Relaxed structures from a DFT study of Ir(CH2CHCH2)3 adsorbed on Ir(111) precovered with 5.0 O per nm²

They can include metastable forms and reference structures, such as a clean host or a free molecule. Learned potentials proposed many of the starting structures, and made any amorphous part.

A slab (C9H15Ir151O8), relaxed in rev-vdW-DF2 with the first 100 atoms held:
183
Lattice="13.643 0 0 -6.8215 11.8152 0 0 0 32.5" pbc="T T F"
Ir 1.364 0.788 6
Ir 4.093 0.788 6
Ir 6.821 0.788 6
Ir 9.55 0.788 6
Ir 12.279 0.788 6
Ir 0 3.151 6
Ir 2.729 3.151 6
Ir 5.457 3.151 6
Ir 8.186 3.151 6
Ir 10.914 3.151 6
Ir -1.364 5.514 6
Ir 1.364 5.514 6
Ir 4.093 5.514 6
Ir 6.822 5.514 6
Ir 9.55 5.514 6
Ir -2.729 7.877 6
Ir 0 7.877 6
Ir 2.729 7.877 6
Ir 5.457 7.877 6
Ir 8.186 7.877 6
Ir -4.093 10.24 6
Ir -1.364 10.24 6
Ir 1.364 10.24 6
Ir 4.093 10.24 6
Ir 6.822 10.24 6
Ir 0 0 8.228
Ir 2.729 0 8.228
Ir 5.457 0 8.228
Ir 8.186 0 8.228
Ir 10.914 0 8.228
Ir -1.364 2.363 8.228
Ir 1.364 2.363 8.228
Ir 4.093 2.363 8.228
Ir 6.822 2.363 8.228
Ir 9.55 2.363 8.228
Ir -2.729 4.726 8.228
Ir 0 4.726 8.228
Ir 2.729 4.726 8.228
Ir 5.457 4.726 8.228
Ir 8.186 4.726 8.228
Ir -4.093 7.089 8.228
Ir -1.364 7.089 8.228
Ir 1.364 7.089 8.228
Ir 4.093 7.089 8.228
Ir 6.821 7.089 8.228
Ir -5.457 9.452 8.228
Ir -2.729 9.452 8.228
Ir 0 9.452 8.228
Ir 2.729 9.452 8.228
Ir 5.457 9.452 8.228
Ir 0 1.575 10.456
Ir 2.729 1.575 10.456
Ir 5.457 1.575 10.456
Ir 8.186 1.575 10.456
Ir 10.914 1.575 10.456
Ir -1.364 3.938 10.456
Ir 1.364 3.938 10.456
Ir 4.093 3.938 10.456
Ir 6.822 3.938 10.456
Ir 9.55 3.938 10.456
Ir -2.729 6.301 10.456
Ir 0 6.301 10.456
Ir 2.729 6.301 10.456
Ir 5.457 6.301 10.456
Ir 8.186 6.301 10.456
Ir -4.093 8.665 10.456
Ir -1.364 8.665 10.456
Ir 1.364 8.665 10.456
Ir 4.093 8.665 10.456
Ir 6.821 8.665 10.456
Ir -5.457 11.027 10.456
Ir -2.729 11.027 10.456
Ir 0 11.027 10.456
Ir 2.729 11.027 10.456
Ir 5.457 11.027 10.456
Ir 1.364 0.788 12.684
Ir 4.093 0.788 12.684
Ir 6.821 0.788 12.684
Ir 9.55 0.788 12.684
Ir 12.279 0.788 12.684
Ir 0 3.151 12.684
Ir 2.729 3.151 12.684
Ir 5.457 3.151 12.684
Ir 8.186 3.151 12.684
Ir 10.914 3.151 12.684
Ir -1.364 5.514 12.684
Ir 1.364 5.514 12.684
Ir 4.093 5.514 12.684
Ir 6.822 5.514 12.684
Ir 9.55 5.514 12.684
Ir -2.729 7.877 12.684
Ir 0 7.877 12.684
Ir 2.729 7.877 12.684
Ir 5.457 7.877 12.684
Ir 8.186 7.877 12.684
Ir -4.093 10.24 12.684
Ir -1.364 10.24 12.684
Ir 1.364 10.24 12.684
Ir 4.093 10.24 12.684
Ir 6.822 10.24 12.684
Ir 2.743 0.009 14.933
Ir 8.168 0.007 14.93
Ir 4.085 2.349 14.923
Ir 9.547 2.349 14.928
Ir -1.355 2.37 14.926
Ir 1.351 2.351 14.902
Ir 6.818 2.366 14.876
Ir 0.015 4.723 14.897
Ir 2.731 4.734 14.892
Ir 5.454 4.707 14.915
Ir 8.183 4.742 14.9
Ir 10.906 4.715 14.902
Ir -4.081 7.081 14.899
Ir -1.356 7.107 14.897
Ir 1.364 7.088 14.939
Ir 4.086 7.09 14.894
Ir 6.817 7.094 14.879
Ir -2.749 9.444 14.906
Ir 2.722 9.444 14.901
Ir -5.46 9.469 14.902
Ir 0.007 9.468 14.917
Ir 5.456 9.453 14.938
Ir -1.371 11.814 14.872
Ir 4.092 11.81 14.881
Ir 6.817 11.81 14.876
Ir 5.446 1.584 17.145
Ir 10.919 1.569 17.112
Ir -1.348 3.947 17.112
Ir 1.37 3.948 17.124
Ir 4.158 3.942 17.119
Ir 6.802 3.996 17.143
Ir 9.547 3.955 17.099
Ir -2.715 6.298 17.117
Ir 0.003 6.294 17.101
Ir 2.735 6.312 17.132
Ir 5.447 6.262 17.057
Ir 8.2 6.322 17.118
Ir -4.11 8.645 17.105
Ir -1.379 8.654 17.104
Ir 1.374 8.656 17.149
Ir 4.135 8.668 17.086
Ir 6.799 8.703 17.146
Ir -5.436 11.009 17.122
Ir -2.735 10.998 17.132
Ir 2.726 11.011 17.061
Ir 2.815 1.54 17.197
Ir -0.034 1.618 17.208
Ir 8.259 1.553 17.215
Ir 0.044 10.993 17.2
Ir 5.441 10.97 17.165
O 1.371 0.738 18.438
O 6.786 0.817 18.442
O 2.757 3.23 18.442
O 8.182 3.236 18.445
O 12.198 0.726 18.465
O -1.356 5.52 18.466
O 8.16 7.885 18.458
O -1.405 10.184 18.461
H 3.737 8.377 19.22
C 2.716 6.399 19.337
C 1.559 8.641 19.291
C 2.779 7.854 19.529
H 3.599 5.779 19.553
H 1.774 5.927 19.633
H 1.64 9.687 19.617
H 0.644 8.177 19.686
H 5.893 6.778 20.04
H 5.764 8.497 20.692
C 5.57 7.43 20.859
H 0.772 6.762 21.52
Ir 3.507 7.335 21.545
H 1.368 9.164 21.999
C 5.501 6.924 22.187
C 1.521 7.019 22.271
H 5.729 5.88 22.414
H 2.329 5.001 22.463
C 1.86 8.364 22.555
C 2.412 6.031 22.823
C 4.853 7.779 23.14
H 5.042 8.857 23.106
H 2.241 8.644 23.54
H 2.743 6.127 23.861
H 4.643 7.388 24.139

A slab (C9H15Ir151O8), relaxed in rev-vdW-DF2 with the first 100 atoms held:
183
Lattice="13.643 0 0 -6.8215 11.8152 0 0 0 32.5" pbc="T T F"
Ir 1.364 0.788 6
Ir 4.093 0.788 6
Ir 6.821 0.788 6
Ir 9.55 0.788 6
Ir 12.279 0.788 6
Ir 0 3.151 6
Ir 2.729 3.151 6
Ir 5.457 3.151 6
Ir 8.186 3.151 6
Ir 10.914 3.151 6
Ir -1.364 5.514 6
Ir 1.364 5.514 6
Ir 4.093 5.514 6
Ir 6.822 5.514 6
Ir 9.55 5.514 6
Ir -2.729 7.877 6
Ir 0 7.877 6
Ir 2.729 7.877 6
Ir 5.457 7.877 6
Ir 8.186 7.877 6
Ir -4.093 10.24 6
Ir -1.364 10.24 6
Ir 1.364 10.24 6
Ir 4.093 10.24 6
Ir 6.822 10.24 6
Ir 0 0 8.228
Ir 2.729 0 8.228
Ir 5.457 0 8.228
Ir 8.186 0 8.228
Ir 10.914 0 8.228
Ir -1.364 2.363 8.228
Ir 1.364 2.363 8.228
Ir 4.093 2.363 8.228
Ir 6.822 2.363 8.228
Ir 9.55 2.363 8.228
Ir -2.729 4.726 8.228
Ir 0 4.726 8.228
Ir 2.729 4.726 8.228
Ir 5.457 4.726 8.228
Ir 8.186 4.726 8.228
Ir -4.093 7.089 8.228
Ir -1.364 7.089 8.228
Ir 1.364 7.089 8.228
Ir 4.093 7.089 8.228
Ir 6.821 7.089 8.228
Ir -5.457 9.452 8.228
Ir -2.729 9.452 8.228
Ir 0 9.452 8.228
Ir 2.729 9.452 8.228
Ir 5.457 9.452 8.228
Ir 0 1.575 10.456
Ir 2.729 1.575 10.456
Ir 5.457 1.575 10.456
Ir 8.186 1.575 10.456
Ir 10.914 1.575 10.456
Ir -1.364 3.938 10.456
Ir 1.364 3.938 10.456
Ir 4.093 3.938 10.456
Ir 6.822 3.938 10.456
Ir 9.55 3.938 10.456
Ir -2.729 6.301 10.456
Ir 0 6.301 10.456
Ir 2.729 6.301 10.456
Ir 5.457 6.301 10.456
Ir 8.186 6.301 10.456
Ir -4.093 8.665 10.456
Ir -1.364 8.665 10.456
Ir 1.364 8.665 10.456
Ir 4.093 8.665 10.456
Ir 6.821 8.665 10.456
Ir -5.457 11.027 10.456
Ir -2.729 11.027 10.456
Ir 0 11.027 10.456
Ir 2.729 11.027 10.456
Ir 5.457 11.027 10.456
Ir 1.364 0.788 12.684
Ir 4.093 0.788 12.684
Ir 6.821 0.788 12.684
Ir 9.55 0.788 12.684
Ir 12.279 0.788 12.684
Ir 0 3.151 12.684
Ir 2.729 3.151 12.684
Ir 5.457 3.151 12.684
Ir 8.186 3.151 12.684
Ir 10.914 3.151 12.684
Ir -1.364 5.514 12.684
Ir 1.364 5.514 12.684
Ir 4.093 5.514 12.684
Ir 6.822 5.514 12.684
Ir 9.55 5.514 12.684
Ir -2.729 7.877 12.684
Ir 0 7.877 12.684
Ir 2.729 7.877 12.684
Ir 5.457 7.877 12.684
Ir 8.186 7.877 12.684
Ir -4.093 10.24 12.684
Ir -1.364 10.24 12.684
Ir 1.364 10.24 12.684
Ir 4.093 10.24 12.684
Ir 6.822 10.24 12.684
Ir 5.465 0.013 14.91
Ir 10.909 0.018 14.908
Ir 4.077 2.35 14.897
Ir -1.352 2.373 14.925
Ir 1.363 2.36 14.872
Ir 6.825 2.357 14.881
Ir 9.544 2.357 14.881
Ir -0.007 4.721 14.898
Ir 2.745 4.749 14.938
Ir 5.468 4.723 14.902
Ir 10.896 4.716 14.902
Ir -4.082 7.077 14.911
Ir -1.365 7.111 14.892
Ir 1.363 7.079 14.938
Ir 4.077 7.1 14.922
Ir 6.826 7.086 14.88
Ir -2.742 9.442 14.903
Ir 2.717 9.449 14.891
Ir 5.47 9.443 14.894
Ir -5.454 9.467 14.9
Ir 0.004 9.459 14.896
Ir -4.077 11.805 14.904
Ir 1.366 11.81 14.927
Ir 6.805 11.807 14.905
Ir 8.184 4.717 14.952
Ir 0.013 1.567 17.119
Ir 2.719 1.558 17.116
Ir 5.414 1.582 17.119
Ir 10.949 1.567 17.112
Ir 1.389 3.929 17.06
Ir 4.071 3.917 17.091
Ir -2.712 6.327 17.121
Ir -0.03 6.315 17.067
Ir 5.443 6.314 17.061
Ir 8.192 6.309 17.128
Ir -4.104 8.669 17.118
Ir -1.373 8.686 17.107
Ir 4.147 8.677 17.075
Ir 6.84 8.677 17.13
Ir -5.45 11.033 17.118
Ir -2.717 11.018 17.123
Ir 5.45 11.014 17.11
Ir 0.039 11.056 17.144
Ir 2.694 11.066 17.141
Ir 8.176 1.495 17.168
Ir -1.284 3.909 17.198
Ir 6.802 4.008 17.216
Ir 9.53 3.986 17.218
Ir 1.352 8.633 17.15
Ir 2.728 6.287 17.251
O 8.159 3.046 18.441
O 10.927 3.103 18.445
O 4.064 10.254 18.447
O 1.361 0.785 18.463
O 5.381 3.153 18.471
O -1.336 5.575 18.467
O 8.177 7.884 18.471
O -1.338 10.247 18.452
C 2.641 7.329 19.331
H 3.687 7.714 19.337
C 1.572 8.349 19.251
C 2.397 5.9 19.406
H 3.187 5.154 19.572
H 1.38 5.563 19.622
H 0.61 8.02 19.666
H 1.884 9.316 19.668
H 5.656 5.44 19.915
H 5.887 7.235 20.293
C 5.515 6.257 20.63
Ir 3.516 6.662 21.425
H 0.742 6.522 21.647
C 5.443 5.972 22.017
H 1.735 8.818 21.959
C 1.58 6.69 22.326
H 5.481 4.943 22.384
H 2.11 4.582 22.542
C 2.141 7.974 22.52
H 5.412 8.064 22.672
C 2.372 5.6 22.843
C 5.032 7.055 22.865
H 2.642 8.227 23.456
H 2.808 5.68 23.844
H 4.823 6.841 23.916

A slab (C9H15Ir151O8), relaxed in rev-vdW-DF2 with the first 100 atoms held:
183
Lattice="13.643 0 0 -6.8215 11.8152 0 0 0 32.5" pbc="T T F"
Ir 1.364 0.788 6
Ir 4.093 0.788 6
Ir 6.821 0.788 6
Ir 9.55 0.788 6
Ir 12.279 0.788 6
Ir 0 3.151 6
Ir 2.729 3.151 6
Ir 5.457 3.151 6
Ir 8.186 3.151 6
Ir 10.914 3.151 6
Ir -1.364 5.514 6
Ir 1.364 5.514 6
Ir 4.093 5.514 6
Ir 6.822 5.514 6
Ir 9.55 5.514 6
Ir -2.729 7.877 6
Ir 0 7.877 6
Ir 2.729 7.877 6
Ir 5.457 7.877 6
Ir 8.186 7.877 6
Ir -4.093 10.24 6
Ir -1.364 10.24 6
Ir 1.364 10.24 6
Ir 4.093 10.24 6
Ir 6.822 10.24 6
Ir 0 0 8.228
Ir 2.729 0 8.228
Ir 5.457 0 8.228
Ir 8.186 0 8.228
Ir 10.914 0 8.228
Ir -1.364 2.363 8.228
Ir 1.364 2.363 8.228
Ir 4.093 2.363 8.228
Ir 6.822 2.363 8.228
Ir 9.55 2.363 8.228
Ir -2.729 4.726 8.228
Ir 0 4.726 8.228
Ir 2.729 4.726 8.228
Ir 5.457 4.726 8.228
Ir 8.186 4.726 8.228
Ir -4.093 7.089 8.228
Ir -1.364 7.089 8.228
Ir 1.364 7.089 8.228
Ir 4.093 7.089 8.228
Ir 6.821 7.089 8.228
Ir -5.457 9.452 8.228
Ir -2.729 9.452 8.228
Ir 0 9.452 8.228
Ir 2.729 9.452 8.228
Ir 5.457 9.452 8.228
Ir 0 1.575 10.456
Ir 2.729 1.575 10.456
Ir 5.457 1.575 10.456
Ir 8.186 1.575 10.456
Ir 10.914 1.575 10.456
Ir -1.364 3.938 10.456
Ir 1.364 3.938 10.456
Ir 4.093 3.938 10.456
Ir 6.822 3.938 10.456
Ir 9.55 3.938 10.456
Ir -2.729 6.301 10.456
Ir 0 6.301 10.456
Ir 2.729 6.301 10.456
Ir 5.457 6.301 10.456
Ir 8.186 6.301 10.456
Ir -4.093 8.665 10.456
Ir -1.364 8.665 10.456
Ir 1.364 8.665 10.456
Ir 4.093 8.665 10.456
Ir 6.821 8.665 10.456
Ir -5.457 11.027 10.456
Ir -2.729 11.027 10.456
Ir 0 11.027 10.456
Ir 2.729 11.027 10.456
Ir 5.457 11.027 10.456
Ir 1.364 0.788 12.684
Ir 4.093 0.788 12.684
Ir 6.821 0.788 12.684
Ir 9.55 0.788 12.684
Ir 12.279 0.788 12.684
Ir 0 3.151 12.684
Ir 2.729 3.151 12.684
Ir 5.457 3.151 12.684
Ir 8.186 3.151 12.684
Ir 10.914 3.151 12.684
Ir -1.364 5.514 12.684
Ir 1.364 5.514 12.684
Ir 4.093 5.514 12.684
Ir 6.822 5.514 12.684
Ir 9.55 5.514 12.684
Ir -2.729 7.877 12.684
Ir 0 7.877 12.684
Ir 2.729 7.877 12.684
Ir 5.457 7.877 12.684
Ir 8.186 7.877 12.684
Ir -4.093 10.24 12.684
Ir -1.364 10.24 12.684
Ir 1.364 10.24 12.684
Ir 4.093 10.24 12.684
Ir 6.822 10.24 12.684
Ir 5.465 0.012 14.908
Ir 10.91 0.019 14.907
Ir 4.078 2.349 14.897
Ir -1.352 2.372 14.925
Ir 1.363 2.357 14.871
Ir 6.825 2.357 14.882
Ir 9.543 2.357 14.881
Ir -0.011 4.721 14.898
Ir 2.746 4.74 14.928
Ir 5.47 4.721 14.902
Ir 10.896 4.717 14.903
Ir -4.083 7.077 14.912
Ir -1.362 7.11 14.893
Ir 1.364 7.085 14.941
Ir 4.084 7.108 14.912
Ir 6.826 7.087 14.881
Ir -2.743 9.442 14.902
Ir 5.466 9.441 14.899
Ir -5.455 9.466 14.9
Ir 0.005 9.457 14.895
Ir 2.718 9.453 14.894
Ir -4.077 11.805 14.904
Ir 1.365 11.811 14.926
Ir 6.805 11.807 14.904
Ir 8.184 4.718 14.951
Ir 0.012 1.565 17.12
Ir 2.716 1.558 17.116
Ir 5.412 1.579 17.118
Ir 10.947 1.57 17.112
Ir 1.39 3.932 17.063
Ir 4.062 3.919 17.105
Ir -2.712 6.328 17.122
Ir -0.02 6.315 17.079
Ir 2.725 6.27 17.135
Ir 5.439 6.316 17.064
Ir 8.19 6.309 17.13
Ir -4.105 8.668 17.118
Ir -1.375 8.685 17.105
Ir 4.137 8.663 17.097
Ir 6.836 8.675 17.132
Ir -5.451 11.032 17.116
Ir -2.719 11.018 17.122
Ir 5.454 11.019 17.109
Ir 0.038 11.056 17.142
Ir 2.691 11.07 17.14
Ir 8.174 1.497 17.168
Ir -1.283 3.909 17.198
Ir 6.797 4.01 17.217
Ir 9.528 3.989 17.219
Ir 1.35 8.636 17.164
O 8.158 3.047 18.44
O 10.925 3.105 18.444
O 4.066 10.273 18.439
O 1.359 0.783 18.463
O 5.376 3.148 18.462
O -1.336 5.577 18.465
O 8.178 7.885 18.469
O -1.339 10.248 18.45
H 3.574 8.103 19.349
C 1.433 8.493 19.319
C 2.524 6.183 19.396
H 3.409 5.55 19.544
C 2.593 7.627 19.536
H 1.567 5.694 19.595
H 0.476 8.079 19.661
H 1.583 9.517 19.683
H 5.691 6.401 20.107
H 5.569 8.102 20.812
C 5.362 7.032 20.94
H 0.522 6.533 21.447
Ir 3.274 6.982 21.579
H 1.213 8.864 22.115
C 5.247 6.487 22.247
C 1.26 6.701 22.234
H 1.979 4.641 22.293
H 5.435 5.428 22.436
C 1.649 8.005 22.628
C 2.096 5.637 22.728
C 4.595 7.319 23.218
H 4.815 8.392 23.237
H 2.009 8.194 23.641
H 2.416 5.646 23.774
H 4.352 6.891 24.194

A slab (C9H15Ir151O8), relaxed in rev-vdW-DF2 with the first 100 atoms held:
183
Lattice="13.643 0 0 -6.8215 11.8152 0 0 0 32.5" pbc="T T F"
Ir 1.364 0.788 6
Ir 4.093 0.788 6
Ir 6.821 0.788 6
Ir 9.55 0.788 6
Ir 12.279 0.788 6
Ir 0 3.151 6
Ir 2.729 3.151 6
Ir 5.457 3.151 6
Ir 8.186 3.151 6
Ir 10.914 3.151 6
Ir -1.364 5.514 6
Ir 1.364 5.514 6
Ir 4.093 5.514 6
Ir 6.822 5.514 6
Ir 9.55 5.514 6
Ir -2.729 7.877 6
Ir 0 7.877 6
Ir 2.729 7.877 6
Ir 5.457 7.877 6
Ir 8.186 7.877 6
Ir -4.093 10.24 6
Ir -1.364 10.24 6
Ir 1.364 10.24 6
Ir 4.093 10.24 6
Ir 6.822 10.24 6
Ir 0 0 8.228
Ir 2.729 0 8.228
Ir 5.457 0 8.228
Ir 8.186 0 8.228
Ir 10.914 0 8.228
Ir -1.364 2.363 8.228
Ir 1.364 2.363 8.228
Ir 4.093 2.363 8.228
Ir 6.822 2.363 8.228
Ir 9.55 2.363 8.228
Ir -2.729 4.726 8.228
Ir 0 4.726 8.228
Ir 2.729 4.726 8.228
Ir 5.457 4.726 8.228
Ir 8.186 4.726 8.228
Ir -4.093 7.089 8.228
Ir -1.364 7.089 8.228
Ir 1.364 7.089 8.228
Ir 4.093 7.089 8.228
Ir 6.821 7.089 8.228
Ir -5.457 9.452 8.228
Ir -2.729 9.452 8.228
Ir 0 9.452 8.228
Ir 2.729 9.452 8.228
Ir 5.457 9.452 8.228
Ir 0 1.575 10.456
Ir 2.729 1.575 10.456
Ir 5.457 1.575 10.456
Ir 8.186 1.575 10.456
Ir 10.914 1.575 10.456
Ir -1.364 3.938 10.456
Ir 1.364 3.938 10.456
Ir 4.093 3.938 10.456
Ir 6.822 3.938 10.456
Ir 9.55 3.938 10.456
Ir -2.729 6.301 10.456
Ir 0 6.301 10.456
Ir 2.729 6.301 10.456
Ir 5.457 6.301 10.456
Ir 8.186 6.301 10.456
Ir -4.093 8.665 10.456
Ir -1.364 8.665 10.456
Ir 1.364 8.665 10.456
Ir 4.093 8.665 10.456
Ir 6.821 8.665 10.456
Ir -5.457 11.027 10.456
Ir -2.729 11.027 10.456
Ir 0 11.027 10.456
Ir 2.729 11.027 10.456
Ir 5.457 11.027 10.456
Ir 1.364 0.788 12.684
Ir 4.093 0.788 12.684
Ir 6.821 0.788 12.684
Ir 9.55 0.788 12.684
Ir 12.279 0.788 12.684
Ir 0 3.151 12.684
Ir 2.729 3.151 12.684
Ir 5.457 3.151 12.684
Ir 8.186 3.151 12.684
Ir 10.914 3.151 12.684
Ir -1.364 5.514 12.684
Ir 1.364 5.514 12.684
Ir 4.093 5.514 12.684
Ir 6.822 5.514 12.684
Ir 9.55 5.514 12.684
Ir -2.729 7.877 12.684
Ir 0 7.877 12.684
Ir 2.729 7.877 12.684
Ir 5.457 7.877 12.684
Ir 8.186 7.877 12.684
Ir -4.093 10.24 12.684
Ir -1.364 10.24 12.684
Ir 1.364 10.24 12.684
Ir 4.093 10.24 12.684
Ir 6.822 10.24 12.684
Ir 2.744 0.009 14.933
Ir 8.169 0.007 14.931
Ir 4.085 2.349 14.923
Ir 9.547 2.349 14.928
Ir -1.355 2.369 14.926
Ir 1.351 2.351 14.901
Ir 6.818 2.366 14.876
Ir 0.015 4.722 14.897
Ir 2.731 4.734 14.893
Ir 5.454 4.707 14.914
Ir 8.183 4.742 14.9
Ir 10.906 4.715 14.902
Ir -4.081 7.081 14.898
Ir -1.356 7.107 14.897
Ir 1.364 7.089 14.94
Ir 4.086 7.09 14.894
Ir 6.817 7.094 14.879
Ir -2.749 9.444 14.906
Ir 2.722 9.444 14.901
Ir -5.459 9.469 14.902
Ir 0.007 9.467 14.918
Ir 5.456 9.453 14.939
Ir -1.37 11.813 14.872
Ir 4.092 11.81 14.881
Ir 6.818 11.81 14.876
Ir 5.447 1.584 17.145
Ir 10.919 1.569 17.112
Ir -1.348 3.947 17.112
Ir 1.37 3.948 17.124
Ir 4.159 3.941 17.119
Ir 6.803 3.996 17.143
Ir 9.548 3.955 17.099
Ir -2.714 6.298 17.117
Ir 0.004 6.294 17.101
Ir 2.736 6.31 17.13
Ir 5.448 6.261 17.056
Ir 8.201 6.322 17.118
Ir -4.109 8.645 17.104
Ir -1.378 8.654 17.105
Ir 4.136 8.668 17.087
Ir 6.8 8.704 17.144
Ir -5.435 11.009 17.122
Ir -2.735 10.998 17.132
Ir 2.726 11.011 17.061
Ir 2.816 1.54 17.197
Ir -0.034 1.618 17.208
Ir 8.26 1.553 17.215
Ir 1.375 8.655 17.153
Ir 0.045 10.992 17.201
Ir 5.442 10.97 17.165
O 1.371 0.738 18.438
O 6.787 0.817 18.442
O 2.758 3.23 18.442
O 8.183 3.236 18.445
O 12.199 0.726 18.465
O -1.356 5.519 18.466
O 8.161 7.885 18.458
O -1.405 10.184 18.462
H 3.749 8.376 19.21
C 2.726 6.395 19.331
C 1.569 8.636 19.297
H 3.61 5.773 19.544
C 2.792 7.849 19.52
H 1.785 5.926 19.635
H 1.65 9.68 19.626
H 0.659 8.167 19.696
H 5.921 6.744 19.971
H 5.806 8.47 20.608
C 5.615 7.404 20.79
Ir 3.566 7.315 21.519
H 0.839 6.717 21.556
H 1.422 9.126 22.017
C 5.574 6.911 22.124
C 1.601 6.983 22.291
H 5.808 5.87 22.357
H 2.432 4.974 22.473
C 1.934 8.333 22.565
C 2.514 6.006 22.826
H 5.132 8.853 23.034
C 4.944 7.775 23.081
H 2.335 8.618 23.539
H 2.869 6.11 23.855
H 4.753 7.392 24.087

A slab (C9H15Ir151O8), relaxed in rev-vdW-DF2 with the first 100 atoms held:
183
Lattice="13.643 0 0 -6.8215 11.8152 0 0 0 32.5" pbc="T T F"
Ir 1.364 0.788 6
Ir 4.093 0.788 6
Ir 6.821 0.788 6
Ir 9.55 0.788 6
Ir 12.279 0.788 6
Ir 0 3.151 6
Ir 2.729 3.151 6
Ir 5.457 3.151 6
Ir 8.186 3.151 6
Ir 10.914 3.151 6
Ir -1.364 5.514 6
Ir 1.364 5.514 6
Ir 4.093 5.514 6
Ir 6.822 5.514 6
Ir 9.55 5.514 6
Ir -2.729 7.877 6
Ir 0 7.877 6
Ir 2.729 7.877 6
Ir 5.457 7.877 6
Ir 8.186 7.877 6
Ir -4.093 10.24 6
Ir -1.364 10.24 6
Ir 1.364 10.24 6
Ir 4.093 10.24 6
Ir 6.822 10.24 6
Ir 0 0 8.228
Ir 2.729 0 8.228
Ir 5.457 0 8.228
Ir 8.186 0 8.228
Ir 10.914 0 8.228
Ir -1.364 2.363 8.228
Ir 1.364 2.363 8.228
Ir 4.093 2.363 8.228
Ir 6.822 2.363 8.228
Ir 9.55 2.363 8.228
Ir -2.729 4.726 8.228
Ir 0 4.726 8.228
Ir 2.729 4.726 8.228
Ir 5.457 4.726 8.228
Ir 8.186 4.726 8.228
Ir -4.093 7.089 8.228
Ir -1.364 7.089 8.228
Ir 1.364 7.089 8.228
Ir 4.093 7.089 8.228
Ir 6.821 7.089 8.228
Ir -5.457 9.452 8.228
Ir -2.729 9.452 8.228
Ir 0 9.452 8.228
Ir 2.729 9.452 8.228
Ir 5.457 9.452 8.228
Ir 0 1.575 10.456
Ir 2.729 1.575 10.456
Ir 5.457 1.575 10.456
Ir 8.186 1.575 10.456
Ir 10.914 1.575 10.456
Ir -1.364 3.938 10.456
Ir 1.364 3.938 10.456
Ir 4.093 3.938 10.456
Ir 6.822 3.938 10.456
Ir 9.55 3.938 10.456
Ir -2.729 6.301 10.456
Ir 0 6.301 10.456
Ir 2.729 6.301 10.456
Ir 5.457 6.301 10.456
Ir 8.186 6.301 10.456
Ir -4.093 8.665 10.456
Ir -1.364 8.665 10.456
Ir 1.364 8.665 10.456
Ir 4.093 8.665 10.456
Ir 6.821 8.665 10.456
Ir -5.457 11.027 10.456
Ir -2.729 11.027 10.456
Ir 0 11.027 10.456
Ir 2.729 11.027 10.456
Ir 5.457 11.027 10.456
Ir 1.364 0.788 12.684
Ir 4.093 0.788 12.684
Ir 6.821 0.788 12.684
Ir 9.55 0.788 12.684
Ir 12.279 0.788 12.684
Ir 0 3.151 12.684
Ir 2.729 3.151 12.684
Ir 5.457 3.151 12.684
Ir 8.186 3.151 12.684
Ir 10.914 3.151 12.684
Ir -1.364 5.514 12.684
Ir 1.364 5.514 12.684
Ir 4.093 5.514 12.684
Ir 6.822 5.514 12.684
Ir 9.55 5.514 12.684
Ir -2.729 7.877 12.684
Ir 0 7.877 12.684
Ir 2.729 7.877 12.684
Ir 5.457 7.877 12.684
Ir 8.186 7.877 12.684
Ir -4.093 10.24 12.684
Ir -1.364 10.24 12.684
Ir 1.364 10.24 12.684
Ir 4.093 10.24 12.684
Ir 6.822 10.24 12.684
Ir 2.737 0.012 14.931
Ir 10.915 0.016 14.898
Ir 4.093 2.345 14.925
Ir -1.349 2.364 14.908
Ir 1.362 2.366 14.878
Ir 6.82 2.378 14.903
Ir 9.539 2.356 14.901
Ir -2.722 4.739 14.908
Ir 0.001 4.726 14.929
Ir 2.724 4.728 14.886
Ir 5.439 4.719 14.908
Ir 8.198 4.717 14.901
Ir -1.365 7.085 14.878
Ir 1.362 7.082 14.886
Ir 4.107 7.097 14.917
Ir 6.819 7.089 14.879
Ir 9.536 7.08 14.9
Ir 2.715 9.439 14.908
Ir -5.434 9.464 14.923
Ir -2.715 9.453 14.927
Ir -0.013 9.46 14.922
Ir 5.455 9.451 14.88
Ir -1.37 11.812 14.902
Ir 1.376 11.807 14.904
Ir 6.81 11.804 14.902
Ir -0.022 1.544 17.132
Ir 5.472 1.589 17.118
Ir 8.191 1.579 17.112
Ir 10.918 1.588 17.114
Ir 4.088 3.93 17.109
Ir 9.562 3.932 17.12
Ir -1.316 3.963 17.14
Ir 6.826 3.953 17.114
Ir -2.765 6.298 17.124
Ir 2.78 6.33 17.07
Ir 5.423 6.331 17.147
Ir 8.168 6.282 17.116
Ir 4.102 8.623 17.142
Ir -4.144 8.659 17.106
Ir 1.351 8.661 17.102
Ir 6.86 8.685 17.07
Ir -5.482 10.989 17.108
Ir 0.016 11.033 17.111
Ir 2.742 11.025 17.118
Ir 5.429 11.019 17.114
Ir 2.773 1.568 17.199
Ir 1.326 3.994 17.168
Ir 0.03 6.245 17.163
Ir -1.343 8.701 17.193
Ir -2.727 11.038 17.2
O 1.32 0.733 18.446
O 10.936 3.165 18.446
O 6.794 5.526 18.449
O -2.801 7.875 18.445
O 6.843 0.8 18.453
O 2.702 3.236 18.453
O 0.06 7.818 18.465
O 4.084 10.217 18.452
H -3.823 10.199 19.425
H -1.954 10.248 19.433
C -2.954 10.859 19.351
H 0.866 10.236 20.014
H 5.728 1.046 20.198
C 3.782 0.101 20.361
H 7.411 0.049 20.837
H 2.796 0.265 20.804
C 4.88 0.827 20.842
H -3.844 8.666 20.872
C 0.46 10.784 20.868
H -1.607 7.591 21.014
Ir -1.751 10.428 21.372
H 4.704 1.521 21.667
C -3.2 8.878 21.731
C -1.906 8.284 21.804
C 0.277 10.107 22.086
H 0.556 9.055 22.168
H -4.444 10.482 22.484
C -3.512 9.933 22.628
H -1.466 8.097 22.788
C -0.527 10.73 23.104
H -0.423 11.803 23.286
H -3.143 9.91 23.655
H -0.762 10.143 23.996
